Simulation summary

Calculations on the (100) facet of TaTiCoO6 (Cmm2, no. 35) (on: cation) with r²SCAN+U yield an adsorption energy E_ads of H2O on a surface metal or metalloid cation of -0.97 eV, an adsorption energy E_ads of NH3 on a surface metal or metalloid cation of -1.52 eV and a ΔΔE_ads(H2O − NH3) at a metal/metalloid ion site of 0.55 eV. With r²SCAN+U, we obtain for the (0001) facet of Mn11Sb2O14 (R-3m, no. 166) (on: cation) (remark: with the H2O split) an adsorption energy E_ads of H2O on a surface metal or metalloid cation of -0.70 eV. With r²SCAN+U, we obtain for the (100) facet of TiO2 (C2/m, no. 12) (on: cation) an adsorption energy E_ads of H2O on a surface metal or metalloid cation of -0.79 eV, an adsorption energy E_ads of NH3 on a surface metal or metalloid cation of -1.03 eV and a ΔΔE_ads(H2O − NH3) at a metal/metalloid ion site of 0.25 eV. Calculations on the (001) facet of MnHgTe3O12 (P2_1/c, no. 14) with r²SCAN+U yield an adsorption energy E_ads of H2O on a surface metal or metalloid cation of -1.27 eV, an adsorption energy E_ads of NH3 on a surface metal or metalloid cation of -1.90 eV and a ΔΔE_ads(H2O − NH3) at a metal/metalloid ion site of 0.63 eV. Calculations on the (103) facet of Pd2Ce3O8 (I4/mmm, no. 139) with r2SCAN meta-GGA yield an adsorption energy E_ads of H2O on a surface metal or metalloid cation of -0.75 eV, an adsorption energy E_ads of NH3 on a surface metal or metalloid cation of -0.85 eV and a ΔΔE_ads(H2O − NH3) at a metal/metalloid ion site of 0.11 eV. Calculations on the (100) facet of θ-Al2O3 (C2/m, no. 12) (on: cation) with r2SCAN meta-GGA yield an adsorption energy E_ads of H2O on a surface metal or metalloid cation of -0.69 eV, an adsorption energy E_ads of NH3 on a surface metal or metalloid cation of -0.84 eV and a ΔΔE_ads(H2O − NH3) at a metal/metalloid ion site of 0.14 eV. With r²SCAN+U, we obtain for the (010) facet of Mn4HgY2Te4O24 (P2_1/m, no. 11) an adsorption energy E_ads of H2O on a surface metal or metalloid cation of -1.23 eV, an adsorption energy E_ads of NH3 on a surface metal or metalloid cation of -1.78 eV and a ΔΔE_ads(H2O − NH3) at a metal/metalloid ion site of 0.55 eV. Calculations on the (100) facet of RhGa3O6 (C2/m, no. 12) (on: cation) with r2SCAN meta-GGA yield an adsorption energy E_ads of H2O on a surface metal or metalloid cation of -1.21 eV, an adsorption energy E_ads of NH3 on a surface metal or metalloid cation of -1.80 eV and a ΔΔE_ads(H2O − NH3) at a metal/metalloid ion site of 0.59 eV.